atomic H adsorbed on Ni-terminated δ-Ni2Si(100) (axes b < a < c) precovered with 11.5 H per nm², 1.05 nm² cell
functional: rev-vdW-DF2
nearest-neighbour H_ads–Ni_surf distance: 1.57 Å
nearest-neighbour H_ads–Si_surf distance: 1.71 Å